formula  space group  theory  formation energy per atom [eV atom⁻¹]
HRhSe2  Pmn2_1, #31  rVV10  -0.19
MgInAl  Imma, #74  GGA-PBEsol  0.07